When Pt3NiWV (Pmmn, no. 59) is calculated with r²SCAN, the cell volume per atom is 14.2 Å3/atom.